First-principles data

Within MPB, on r2SCAN with the gap of HSE06, BaPbTi2O6 (Amm2) is found to have a min. pitch of two adjacent waveguides operating at 532 nm of 642 nm.

Ti4BiBa2TlO12 (Amm2, No. 38) was studied in MPB, on r2SCAN with the gap of HSE06, where its min. pitch of two adjacent waveguides operating at 532 nm equals 700 nm.

Within MPB, on r2SCAN with the gap of HSE06, TaZrONS2 (P21, No. 4) is found to have a min. pitch of two adjacent waveguides operating at 532 nm of 431 nm.

Within MPB, on r2SCAN with the gap of HSE06, TaZr3O3NS4 (C2/m, No. 12) is found to have a min. pitch of two adjacent waveguides operating at 532 nm of 457 nm.